With r2SCAN+rVV10 with HSE06 band edges, we obtain for C on Se's site in wurtzite CdSe [P63mc] (remark: such peaks were too low in GaN) a PL band maximum ħω_max for radiative capture of a CBM electron in charge state 0 of 0.47 eV.

With r2SCAN with HSE06 band edges, we obtain for interstitial Zn in monoclinic Al7BN8 [Cm] (an ordered alloy) (remark: a lower state may be missing; the guest may have taken a host atom's site; such peaks were too low in GaN) a vertical emission energy for radiative hole capture by the +1 state of 1.48 eV.

With r2SCAN with HSE06 band edges, we obtain for interstitial Mo in cubic SrTiO3 [Pm-3m] (remark: a lower state may be missing; an unsure finite-size correction; such peaks were too low in GaN) a vertical emission energy for radiative hole capture by the +5 state of 1.11 eV.

With r2SCAN with HSE06 band edges + a polaron self-interaction correction, we obtain for interstitial Zn in ceria (CeO2) [Fm-3m] (remark: a lower state may be missing; such peaks were too low in GaN) a vertical emission energy for radiative hole capture by the +1 state of 2.77 eV.

Calculations on a substitutional Ba impurity at the Mg site in MgAl2O4 spinel with r2SCAN with HSE06 band edges + a polaron self-interaction correction (remark: such peaks were too low in GaN) yield a PL band maximum ħω_max for radiative capture of a CBM electron in charge state +1 of 4.54 eV.

Calculations on a substitutional P impurity at the Zr site in zircon (ZrSiO4) with r2SCAN with HSE06 band edges (remark: such peaks were too low in GaN; this method missed its lab check on levels) yield a PL band maximum ħω_max for radiative capture of a CBM electron in charge state +1 of 1.38 eV.

Calculations on interstitial Ag in rock salt MgO with r2SCAN with HSE06 band edges (remark: a lower state may be missing; an unsure finite-size correction; such peaks were too low in GaN) yield a PL band maximum ħω_max for radiative capture of a CBM electron in charge state +2 of 4.25 eV.

Calculations on Mo on Dy's site in Dy2O3 [Ia-3] (on the 8a site with 6 O neighbours at a mean 2.28 Å) with r2SCAN with HSE06 band edges (remark: such peaks were too low in GaN) yield a vertical emission energy for radiative hole capture by the +1 state of 1.89 eV.